Relaxed structures from a DFT study of these cases:
- an O vacancy with added S near the interface of amorphous HfO2 on amorphous InGaZnO4
- an O vacancy near the interface of amorphous HfO2 on amorphous InGaZnO4

They can include metastable forms and reference structures, such as a clean host or a free molecule. Learned potentials proposed many of the starting structures, and made any amorphous part.

A periodic cell (Ga20Hf40In20O159SZn20, charge +2), relaxed in r2SCAN:
260
Lattice="11 0 0 0 11 0 0 0 26.3517" pbc="T T T"
O 7.902 0.998 0.013
O 6.128 8.364 0.057
In 1.766 9.299 0.257
O 5.207 0.066 0.458
O 4.47 5.689 0.467
Ga 0.917 4.35 0.725
O 3.502 8.267 0.686
In 9.498 2.195 0.879
O 10.401 5.592 0.914
Zn 5.28 1.999 1.006
O 0.266 7.971 1.123
O 7.652 9.775 1.516
Zn 7.062 7.574 1.608
O 7.245 5.477 1.705
O 0.799 10.317 1.849
In 1.931 1.071 1.933
In 4.869 9.598 1.851
In 9.746 9.625 1.852
O 0.866 2.905 2.027
O 1.903 5.423 1.951
Zn 7.311 0.594 2.066
O 3.725 2.178 2.202
In 3.692 6.631 2.219
O 6.704 2.45 2.319
Ga 9.041 5.543 2.301
O 8.876 7.51 2.291
Ga 0.713 6.799 2.49
O 9.304 0.85 2.599
O 9.273 3.678 2.669
Zn 6.201 4.235 2.817
O 5.427 7.787 2.759
Zn 2.974 3.797 2.881
O 3.242 10.483 2.853
O 2.032 7.865 3.161
O 4.551 4.93 3.443
O 5.892 10.904 3.41
Ga 1.638 9.658 3.587
Zn 4.273 0.977 3.736
O 10.516 5.969 3.658
In 0.162 3.888 3.809
Zn 8.161 2.508 3.856
O 10.415 9.366 3.927
O 1.264 0.705 4.08
O 7.746 6.061 4.46
In 9.202 7.685 4.507
In 10.238 0.458 4.585
O 2.062 4.087 4.582
In 5.883 7.263 4.72
Ga 6.881 10.455 4.866
O 6.802 3.33 5.049
O 3.777 6.94 4.958
O 7.362 8.732 4.991
O 8.214 0.765 5.209
O 10.25 2.688 5.201
O 3.794 1.8 5.399
O 2.142 9.56 5.439
In 3.733 4.904 5.5
Ga 7.336 4.899 5.825
In 2.059 0.729 6.075
Zn 5.465 2.257 6.1
Ga 3.094 8.147 6.119
O 5.724 5.706 6.292
O 6.051 0.195 6.361
O 9.984 7.644 6.451
O 0.011 10.839 6.495
Zn 0.457 8.915 6.742
O 4.81 8.64 6.757
Ga 10.664 3.177 6.935
Ga 7.782 1.081 7.076
O 0.15 4.903 7.297
O 8.418 5.002 7.3
O 1.891 7.594 7.38
O 3.357 4.573 7.52
Ga 9.829 6.212 7.545
Ga 4.934 10.3 7.536
O 1.032 2.031 7.604
O 9.223 2.259 7.725
Zn 5.665 7.104 7.664
O 6.489 2.333 7.768
O 3.213 10.948 7.762
Zn 1.799 5.745 7.926
O 8.514 10.736 8.107
In 10.453 0.539 8.433
O 7.277 7.374 8.649
In 7.838 3.612 8.852
O 0.678 9.744 8.886
Zn 2.166 2.396 9.072
O 5.821 10.581 9.11
Ga 4.277 4.706 9.162
O 4.586 6.621 9.202
In 7.61 9.285 9.223
O 10.38 6.856 9.251
Ga 2.445 10.219 9.292
Zn 5.585 1.577 9.533
O 3.972 2.878 9.651
O 6.145 4.632 9.917
O 2.452 5.633 9.896
O 9.457 4.145 10.001
Ga 10.964 8.478 10.039
O 3.685 9.109 10.053
O 2.167 0.668 10.37
O 7.28 2.219 10.428
O 10.126 1.095 10.453
In 6.339 6.731 10.535
Ga 3.225 7.323 10.47
Ga 9.684 5.821 10.642
O 9.322 9.181 10.56
O 1.23 3.051 10.694
O 1.446 7.994 11.067
O 6.522 8.86 11.069
Ga 5.004 9.995 11.143
O 5.057 0.844 11.346
Ga 1.683 4.721 11.281
In 8.305 0.698 11.369
O 8.222 6.5 11.438
Zn 0.73 0.402 11.648
In 10.357 3.021 11.615
Zn 6.622 3.662 11.648
In 3.382 2.024 11.678
O 4.514 6.806 11.847
O 0.029 5.337 11.853
O 3.137 4.084 12.195
In 8.588 8.387 12.42
O 0.165 9.856 12.584
Ga 4.173 5.366 12.934
O 4.371 9.617 12.869
O 7.976 10.474 12.947
Ga 1.055 8.295 12.951
O 10.652 1.416 13.052
O 7.831 2.003 13.134
S 8.449 3.559 13.204
O 5.648 4.259 13.157
O 2.438 1.09 13.293
O 2.096 6.656 13.386
O 10.386 7.47 13.359
O 0.805 3.817 13.732
Zn 5.539 8.403 13.657
O 7.236 7.711 13.795
Zn 10.018 10.661 13.891
Hf 0.292 5.71 14.041
Zn 3.22 10.454 14.123
Hf 1.071 2.03 14.512
Hf 7.093 0.732 14.654
O 1.898 8.856 14.669
O 4.079 5.47 14.821
O 5.366 2.03 14.899
Zn 8.019 6.707 15.132
O 9.598 5.558 15.169
Hf 5.463 4.049 15.265
Hf 3.014 7.192 15.276
O 8.655 10.63 15.377
O 4.772 8.158 15.452
O 0.334 0.157 15.552
O 10.521 2.54 15.813
O 1.36 5.971 15.794
O 5.81 10.696 15.818
O 7.968 2.121 15.857
O 2.447 2.52 15.952
O 7.013 5.077 15.984
O 3.065 10.804 16.048
Hf 9.042 3.937 16.192
Hf 9.613 0.914 16.576
Hf 4.389 1.276 16.568
Hf 1.341 9.735 16.649
O 7.668 7.75 16.783
Hf 5.978 8.999 17.007
O 4.799 3.507 17.064
O 10.769 8.093 17.115
O 2.495 7.846 17.178
O 10.996 4.348 17.444
Hf 1.795 3.259 17.7
Hf 0.824 6.467 17.697
O 10.156 10.483 17.945
O 5.776 1.272 18.045
O 8.481 4.556 17.964
O 5.245 7.332 18.009
Hf 6.888 5.972 18.078
Hf 9.047 8.615 18.195
O 9.241 1.969 18.301
O 7.445 9.902 18.279
O 3.292 1.972 18.39
O 1.98 10.239 18.404
O 2.225 5.064 18.646
O 4.862 9.847 18.554
O 0.766 2.056 18.902
Hf 5.155 2.986 19.139
Hf 3.583 8.321 19.054
O 8.137 7.039 19.206
Hf 9.986 3.764 19.266
O 5.926 4.861 19.328
O 10.653 5.92 19.359
O 1.63 7.585 19.593
Hf 6.278 0.098 19.718
Hf 9.851 0.554 19.685
Hf 2.54 0.645 19.817
O 10.027 8.609 19.99
O 6.821 2.258 20.16
O 4.538 1.131 20.424
O 8.707 4.661 20.528
Hf 1.476 5.669 20.529
O 3.01 9.735 20.606
O 8.223 10.895 20.627
O 0.548 0.059 20.696
O 4.234 7.338 20.659
O 4.191 3.753 20.82
O 0.49 3.991 20.815
O 9.67 2.221 20.858
Hf 9.308 6.585 20.935
Hf 0.763 8.983 21.08
O 2.279 1.923 21.434
O 6.016 9.84 21.447
Hf 7.57 3.393 21.646
Hf 4.65 5.577 21.744
O 0.234 6.919 21.786
O 7.928 7.751 21.814
Hf 0.41 2.229 21.953
O 6.572 5.134 22.164
O 2.563 5.818 22.16
Hf 4.146 2.235 22.349
Hf 4.194 9.14 22.307
Hf 7.954 9.691 22.337
O 10.147 9.462 22.534
O 2.11 8.597 22.607
O 4.037 0.117 22.842
O 6.173 2.342 22.842
O 9.019 5.642 22.877
O 5.116 7.321 23.109
O 8.671 2.91 23.293
O 4.201 4.203 23.28
O 0.633 0.78 23.475
Hf 7.287 6.666 23.527
O 0.421 3.373 23.572
Hf 1.548 6.925 23.575
O 8.551 0.051 23.918
O 7.331 8.698 24.063
O 3.267 2.018 24.286
Hf 9.7 4.385 24.384
Hf 10.412 10.383 24.37
O 6.141 0.25 24.545
O 3.976 9.197 24.517
Hf 7.264 1.991 24.602
O 0.105 5.977 24.666
O 2.989 6.296 24.779
Hf 4.143 0.182 24.888
O 5.928 5.761 24.855
O 0.642 8.58 24.9
Hf 1.23 2.006 25.051
Hf 4.065 4.315 25.253
O 8.498 6.281 25.275
Hf 4.64 7.375 25.351
O 5.592 2.967 25.69
O 8.275 3.554 25.688
Hf 7.306 9.986 25.756
O 10.794 0.763 25.914
Hf 10.161 7.247 25.92
O 9.325 9.226 25.896
O 10.785 3.318 25.961
O 2.311 3.643 26.031
O 2.405 0.359 26.13
Zn 7.013 4.944 26.238

A periodic cell (Ga20Hf40In20O159SZn20), relaxed in r2SCAN:
260
Lattice="11 0 0 0 11 0 0 0 26.3517" pbc="T T T"
O 7.851 1.037 0.06
O 6.046 8.397 0.104
In 1.722 9.319 0.223
O 4.373 5.712 0.444
O 5.172 0.091 0.464
Ga 0.882 4.353 0.72
O 3.434 8.273 0.68
In 9.502 2.19 0.879
O 10.386 5.611 0.909
Zn 5.246 2.026 0.996
O 0.22 7.979 1.118
O 7.62 9.783 1.542
Zn 7.001 7.539 1.599
O 7.194 5.457 1.693
In 4.839 9.585 1.826
O 0.761 10.313 1.844
In 1.895 1.063 1.911
In 9.706 9.604 1.852
O 0.786 2.875 1.999
O 1.854 5.391 1.984
Zn 7.274 0.609 2.073
O 3.677 2.172 2.197
In 3.644 6.623 2.212
Ga 9.001 5.537 2.267
O 8.812 7.489 2.302
O 6.639 2.446 2.351
Ga 0.66 6.79 2.471
O 9.27 0.867 2.623
O 9.235 3.682 2.652
O 5.372 7.772 2.776
O 3.213 10.469 2.844
Zn 2.957 3.793 2.889
Zn 6.184 4.234 2.866
O 1.988 7.845 3.149
O 5.856 10.888 3.405
O 4.517 4.913 3.46
Ga 1.618 9.639 3.576
Zn 4.244 0.967 3.722
O 10.474 5.957 3.651
In 0.125 3.877 3.795
Zn 8.149 2.484 3.851
O 10.365 9.341 3.922
O 1.244 0.669 4.083
O 7.693 6.029 4.483
In 9.154 7.653 4.509
In 10.217 0.429 4.59
O 2.021 4.031 4.585
In 5.821 7.228 4.736
Ga 6.86 10.425 4.846
O 6.787 3.299 5.048
O 3.707 6.875 4.963
O 7.319 8.697 4.984
O 8.196 0.725 5.214
O 10.212 2.672 5.192
O 3.771 1.777 5.401
O 2.095 9.496 5.439
In 3.677 4.851 5.537
Ga 7.303 4.861 5.852
In 2.042 0.68 6.077
Zn 5.459 2.203 6.095
Ga 3.041 8.08 6.132
O 6.023 0.155 6.335
O 5.683 5.657 6.301
O 9.962 7.592 6.447
O 10.996 10.816 6.499
O 4.792 8.562 6.706
Zn 0.421 8.877 6.754
Ga 10.636 3.132 6.935
Ga 7.789 1.027 7.083
O 0.146 4.849 7.31
O 8.409 4.934 7.315
O 1.867 7.527 7.417
Ga 9.816 6.154 7.543
Ga 4.933 10.218 7.497
O 1.01 1.992 7.606
O 3.318 4.535 7.56
Zn 5.646 7.056 7.675
O 3.206 10.851 7.719
O 9.22 2.209 7.752
O 6.505 2.279 7.75
Zn 1.777 5.688 8.053
O 8.534 10.659 8.07
In 10.444 0.491 8.468
O 7.292 7.32 8.617
O 0.657 9.659 8.84
In 7.808 3.571 8.911
Zn 2.152 2.4 9.043
O 5.852 10.48 9.042
Ga 4.281 4.619 9.213
O 4.592 6.561 9.205
O 10.413 6.752 9.241
In 7.656 9.225 9.236
Ga 2.434 10.114 9.245
Zn 5.614 1.489 9.467
O 3.986 2.746 9.548
O 6.129 4.552 9.908
O 2.523 5.488 10.018
Ga 10.997 8.378 10.017
O 3.698 9.014 9.974
O 9.452 4.059 10.073
O 2.11 0.557 10.306
O 7.313 2.11 10.405
O 10.101 1.024 10.504
In 6.394 6.633 10.493
Ga 3.249 7.232 10.476
O 9.37 9.061 10.548
Ga 9.778 5.739 10.688
O 1.375 2.952 10.797
O 1.488 7.937 11.043
O 6.549 8.813 11.05
Ga 5 9.898 11.074
O 5.054 0.734 11.228
O 8.275 6.441 11.431
In 8.263 0.617 11.506
Zn 0.7 0.302 11.612
In 3.377 1.874 11.562
In 10.416 2.959 11.61
Ga 1.865 4.578 11.553
O 0.18 5.307 11.795
Zn 6.684 3.176 11.94
O 4.596 6.776 11.855
O 3.554 3.957 12.077
In 8.696 8.318 12.487
O 0.25 9.78 12.613
O 4.324 9.49 12.771
Ga 4.432 5.288 12.912
O 7.301 1.711 13.049
Ga 1.094 8.19 12.952
O 8.308 10.305 13.047
O 10.779 1.442 13.076
O 6.094 4.488 13.19
O 2.604 0.981 13.274
O 2.093 6.563 13.4
O 10.441 7.338 13.352
O 1.255 3.812 13.518
Zn 5.535 8.249 13.461
S 9.179 4.098 13.554
Zn 7.655 5.744 13.721
O 7.222 7.554 13.732
Zn 10.159 10.639 13.948
Hf 0.273 5.567 14.049
Zn 3.256 10.283 14.122
Hf 1.317 2.035 14.419
O 1.862 8.745 14.698
Hf 7.269 0.864 14.822
O 4.22 5.449 14.755
O 5.52 2.189 15.222
Hf 2.977 7.072 15.293
O 4.713 8.121 15.297
Hf 5.617 4.167 15.445
O 0.561 0.197 15.479
O 8.869 10.772 15.483
O 7.305 5.127 15.719
O 1.609 5.582 15.797
O 10.142 5.81 15.788
O 5.901 10.715 15.788
O 8.298 2.245 15.873
O 2.755 2.479 15.866
O 0 2.69 15.923
O 3.203 10.638 16.032
Hf 9.117 4.124 16.265
Hf 9.935 1.041 16.602
Hf 4.382 1.161 16.59
Hf 1.283 9.666 16.697
Hf 5.79 8.924 16.808
O 7.477 7.955 16.935
O 2.35 7.79 17.139
O 10.732 8.152 17.078
O 5.333 4.271 17.38
Hf 0.508 6.303 17.38
Hf 1.694 3.262 17.477
O 10.815 4.254 17.655
O 5.029 7.33 17.927
O 10.461 10.511 17.853
O 8.261 4.536 18.02
O 5.785 1.414 18.054
Hf 9.008 8.692 18.138
Hf 6.712 6.033 18.163
O 9.307 1.907 18.34
O 3.41 2.23 18.285
O 2.213 10.22 18.346
O 2.044 5.088 18.517
O 5.046 9.866 18.529
O 7.917 10.337 18.559
O 0.971 1.909 18.677
Hf 3.494 8.451 19.029
Hf 5.172 3.163 19.165
O 8.088 7.123 19.204
Hf 9.797 3.711 19.349
O 10.558 6.081 19.306
Hf 6.27 0.203 19.744
Hf 9.644 0.356 19.668
Hf 2.508 0.782 19.709
O 5.824 5.242 19.736
O 1.638 7.738 19.713
O 9.943 8.874 19.984
O 6.805 2.461 20.166
Hf 1.355 5.729 20.346
O 4.518 1.229 20.383
O 0.491 0.115 20.63
O 8.63 4.734 20.588
O 2.96 9.881 20.624
O 0.405 3.987 20.724
O 4.237 7.557 20.669
O 9.665 2.143 20.798
O 4.122 3.794 20.795
O 8.068 0.13 20.92
Hf 9.234 6.666 20.918
Hf 0.761 9.072 21.06
O 2.237 1.958 21.391
O 5.949 9.886 21.451
Hf 4.648 5.685 21.599
Hf 7.476 3.507 21.74
O 0.137 6.984 21.75
Hf 0.355 2.205 21.893
O 7.871 7.804 21.856
O 2.516 5.885 21.974
Hf 4.089 2.3 22.324
O 6.493 5.18 22.303
Hf 4.155 9.189 22.265
Hf 7.869 9.752 22.402
O 2.057 8.642 22.615
O 10.045 9.527 22.573
O 3.995 0.191 22.842
O 6.117 2.382 22.878
O 8.949 5.66 22.892
O 5.068 7.366 23.102
O 4.133 4.266 23.217
O 8.654 2.907 23.276
Hf 1.515 6.911 23.447
O 0.596 0.792 23.465
O 0.369 3.379 23.527
Hf 7.234 6.708 23.566
O 8.493 0.1 24.013
O 7.247 8.738 24.126
O 3.235 2.095 24.29
Hf 9.672 4.409 24.356
Hf 10.374 10.403 24.378
O 3.931 9.247 24.523
O 6.1 0.279 24.558
Hf 7.266 1.984 24.594
O 0.078 6.004 24.621
O 2.944 6.317 24.703
Hf 4.102 0.225 24.868
O 5.876 5.815 24.89
O 0.587 8.618 24.888
Hf 1.184 2.051 25.016
Hf 4.008 4.339 25.184
O 8.464 6.325 25.296
Hf 4.566 7.404 25.329
O 5.565 3.034 25.708
O 8.244 3.575 25.656
Hf 7.255 10.014 25.793
O 10.761 0.808 25.921
O 10.747 3.352 25.938
Hf 10.142 7.267 25.886
O 9.284 9.246 25.918
O 2.262 3.678 26.012
O 2.363 0.389 26.115
Zn 6.909 4.878 26.236

A periodic cell (Ga20Hf40In20O159SZn20, charge +1, net moment 1 μB), relaxed in r2SCAN:
260
Lattice="11 0 0 0 11 0 0 0 26.3517" pbc="T T T"
O 7.856 1.04 0.061
O 6.046 8.402 0.107
In 1.719 9.323 0.23
O 4.37 5.71 0.445
O 5.173 0.093 0.468
Ga 0.88 4.352 0.724
O 3.432 8.276 0.677
In 9.509 2.188 0.883
O 10.386 5.612 0.905
Zn 5.238 2.029 0.994
O 0.217 7.98 1.124
O 7.622 9.785 1.544
Zn 6.994 7.534 1.597
O 7.191 5.457 1.684
In 4.838 9.584 1.828
In 1.893 1.065 1.912
In 9.703 9.594 1.858
O 0.756 10.314 1.852
O 0.775 2.869 1.998
O 1.848 5.386 1.997
Zn 7.267 0.609 2.074
O 3.672 2.179 2.202
In 3.636 6.623 2.203
Ga 8.998 5.537 2.259
O 8.803 7.486 2.307
O 6.626 2.446 2.353
Ga 0.658 6.793 2.481
O 9.257 0.88 2.638
O 9.232 3.687 2.648
Zn 6.174 4.237 2.849
O 5.362 7.768 2.777
O 3.212 10.472 2.843
Zn 2.96 3.797 2.904
O 1.991 7.844 3.156
O 5.856 10.882 3.415
O 4.52 4.922 3.476
Ga 1.624 9.64 3.579
Zn 4.247 0.97 3.718
O 10.468 5.958 3.656
Zn 8.146 2.479 3.835
In 0.121 3.878 3.792
O 10.35 9.335 3.931
O 1.239 0.659 4.088
O 7.678 6.019 4.481
In 9.139 7.646 4.514
In 10.21 0.424 4.588
O 2.016 4.024 4.6
In 5.807 7.201 4.729
Ga 6.85 10.407 4.858
O 3.701 6.865 4.996
O 7.297 8.675 5.005
O 6.8 3.278 5.054
O 8.192 0.701 5.228
O 10.216 2.67 5.193
O 3.769 1.772 5.403
O 2.098 9.493 5.448
In 3.669 4.839 5.557
Ga 7.296 4.848 5.845
In 2.041 0.674 6.072
Zn 5.463 2.193 6.078
Ga 3.037 8.079 6.153
O 5.674 5.632 6.32
O 6.017 0.141 6.355
O 9.949 7.587 6.459
O 10.991 10.802 6.501
Zn 0.411 8.868 6.745
O 4.776 8.554 6.755
Ga 10.642 3.132 6.929
Ga 7.781 1.023 7.08
O 0.134 4.848 7.342
O 8.395 4.947 7.315
O 1.853 7.536 7.439
Ga 4.915 10.219 7.513
O 1.01 1.985 7.605
O 3.299 4.515 7.594
Ga 9.808 6.157 7.561
O 9.221 2.206 7.745
O 6.495 2.282 7.744
Zn 5.647 7.041 7.684
O 3.192 10.867 7.74
Zn 1.769 5.695 8.055
O 8.511 10.668 8.103
In 10.44 0.484 8.449
O 7.281 7.31 8.653
In 7.813 3.568 8.874
O 0.639 9.661 8.871
Zn 2.185 2.414 9.004
O 5.813 10.482 9.08
Ga 4.274 4.62 9.236
O 4.598 6.534 9.229
In 7.632 9.225 9.248
O 10.377 6.766 9.276
Ga 2.42 10.111 9.256
Zn 5.609 1.48 9.462
O 4 2.746 9.574
O 6.14 4.526 9.996
O 2.491 5.523 10.038
Ga 10.968 8.392 10.047
O 3.686 9.013 9.991
O 9.435 4.072 10.057
O 2.127 0.541 10.347
O 7.311 2.094 10.354
O 10.116 1.004 10.491
In 6.38 6.645 10.526
Ga 3.237 7.247 10.5
O 9.334 9.075 10.584
Ga 9.738 5.743 10.707
O 1.39 2.965 10.754
O 1.46 7.957 11.086
O 6.538 8.809 11.068
Ga 5.003 9.921 11.077
O 5.108 0.766 11.295
In 8.271 0.671 11.479
In 10.443 2.915 11.526
Ga 1.837 4.582 11.538
O 8.253 6.438 11.502
Zn 0.719 0.264 11.64
In 3.384 1.874 11.571
Zn 6.627 3.291 11.781
O 0.12 5.26 11.839
O 4.57 6.796 11.873
O 3.511 3.968 12.1
In 8.69 8.384 12.523
O 0.118 9.755 12.615
O 4.337 9.509 12.775
Ga 4.386 5.31 12.927
O 7.54 2.001 13.046
Ga 1.053 8.202 12.977
O 10.79 1.431 13.06
O 8.136 10.421 13.062
O 6.056 4.517 13.152
O 2.586 0.965 13.264
S 9.078 3.947 13.42
O 2.087 6.561 13.417
O 10.42 7.308 13.361
O 1.214 3.796 13.537
Zn 5.559 8.283 13.47
Zn 7.627 5.746 13.637
O 7.246 7.584 13.764
Zn 10.145 10.686 13.965
Hf 0.343 5.569 14.068
Zn 3.281 10.291 14.134
Hf 1.317 2.015 14.437
O 1.863 8.761 14.677
Hf 7.296 0.864 14.753
O 4.227 5.475 14.773
O 5.53 2.188 15.161
Hf 2.998 7.107 15.31
O 4.723 8.159 15.301
Hf 5.63 4.166 15.417
O 0.563 0.204 15.481
O 8.867 10.771 15.464
O 7.36 5.059 15.592
O 10.149 5.756 15.73
O 8.302 2.231 15.843
O 1.626 5.605 15.802
O 5.942 10.739 15.766
O 2.762 2.494 15.854
O 10.981 2.689 15.915
O 3.217 10.655 16.035
Hf 9.114 4.108 16.273
Hf 9.931 1.043 16.608
Hf 4.407 1.177 16.573
Hf 1.277 9.674 16.713
Hf 5.812 8.951 16.816
O 7.481 7.948 16.944
O 2.353 7.813 17.135
O 10.727 8.14 17.067
O 5.395 4.288 17.361
Hf 0.51 6.3 17.391
Hf 1.709 3.271 17.48
O 10.825 4.263 17.651
O 10.469 10.51 17.842
O 5.03 7.351 17.922
O 5.795 1.429 18.04
O 8.264 4.574 17.992
Hf 9.012 8.693 18.148
Hf 6.7 6.063 18.2
O 9.312 1.925 18.329
O 3.425 2.253 18.272
O 2.213 10.231 18.346
O 2.046 5.108 18.513
O 5.054 9.884 18.523
O 7.922 10.345 18.541
O 0.983 1.911 18.662
Hf 3.499 8.468 19.038
Hf 5.182 3.176 19.161
O 8.085 7.143 19.228
O 10.556 6.089 19.303
Hf 9.81 3.726 19.355
Hf 6.277 0.217 19.747
Hf 9.653 0.361 19.67
Hf 2.521 0.794 19.709
O 5.812 5.262 19.746
O 1.638 7.75 19.706
O 9.95 8.903 19.979
O 6.81 2.471 20.161
O 4.525 1.239 20.372
Hf 1.359 5.746 20.355
O 0.498 0.128 20.626
O 8.619 4.739 20.569
O 2.969 9.895 20.621
O 0.409 3.999 20.716
O 4.237 7.566 20.669
O 9.677 2.151 20.787
O 4.132 3.799 20.794
O 8.077 0.135 20.912
Hf 9.236 6.663 20.935
Hf 0.762 9.086 21.066
O 2.242 1.969 21.386
O 5.956 9.898 21.446
Hf 4.645 5.693 21.614
Hf 7.48 3.514 21.748
O 0.141 6.992 21.747
Hf 0.361 2.209 21.897
O 7.881 7.811 21.863
O 2.517 5.894 21.979
Hf 4.094 2.308 22.328
O 6.495 5.185 22.305
Hf 4.16 9.2 22.27
Hf 7.872 9.759 22.404
O 2.062 8.652 22.611
O 10.053 9.535 22.57
O 4.002 0.201 22.841
O 6.123 2.387 22.876
O 8.95 5.654 22.88
O 5.071 7.372 23.101
O 4.133 4.271 23.218
O 8.663 2.906 23.271
O 0.599 0.797 23.463
O 0.378 3.385 23.525
Hf 1.516 6.924 23.457
Hf 7.236 6.713 23.571
O 8.498 0.104 24.011
O 7.245 8.745 24.124
O 3.239 2.101 24.292
Hf 9.677 4.411 24.358
Hf 10.378 10.406 24.38
O 3.937 9.253 24.518
O 6.103 0.284 24.562
Hf 7.274 1.985 24.595
O 0.079 6.008 24.616
O 2.945 6.322 24.703
Hf 4.106 0.23 24.871
O 5.877 5.823 24.892
O 0.592 8.619 24.889
Hf 1.188 2.055 25.017
Hf 4.004 4.341 25.188
O 8.471 6.327 25.285
Hf 4.567 7.41 25.329
O 8.245 3.578 25.649
O 5.567 3.042 25.711
Hf 7.257 10.017 25.795
O 10.766 0.808 25.921
O 10.747 3.353 25.935
Hf 10.144 7.268 25.886
O 9.286 9.247 25.916
O 2.261 3.681 26.016
O 2.365 0.391 26.117
Zn 6.9 4.866 26.233
